DFT results

lithium yttrium gallium selenide Li4Y3GaSe8 (#160) by PBE → E_form -1.27 eV/atom
AlB3N4 (P-43m) by PBE → lattice constant a 3.840 Å, mass density 3.386 g/cc, average nearest-neighbour interatomic distance 1.646 Å, min. Al–1NN distance 1.785 Å, distance from Al to its farthest first-shell neighbor 1.785 Å
tantalum niobium nitride TaNb2N3 (#11), [001] axis strained uniaxially by +2% by PBEsol → calculated band gap 0.00 eV
K6Mn7O14 (R-3) by r2SCAN → net magnetization 1.00 Bohr magnetons per atom
cubic aluminum antimonide, at p = 4.5 GPa by PBE0@PBE → calculated band gap 2.28 eV; vs experiment: AlSb (F-43m) at ambient pressure: band gap = 1.6 eV (300 K)
indium aluminum antimonide InAl2Sb3 (#44) by PET-OMAD-S (machine-learned potential) → volume per atom 30.8 A^3/atom
tungsten molybdenum selenide W3MoSe8 (#25) by rev-vdW-DF2 → mass density 8.598 g/cc, average nearest-neighbour interatomic distance 2.544 Å, lattice constant a 3.303 Å, unit-cell parameter b 13.07 Å, c-axis lattice parameter 5.721 Å, average distance from the Se site to its 3 nearest neighbors 2.544 Å
HfZr2TiO8 (P-42m) by PBE → lattice constant a 5.101 Å, c-axis lattice parameter 5.089 Å, mass density 6.732 g/cc, average nearest-neighbour interatomic distance 2.005 Å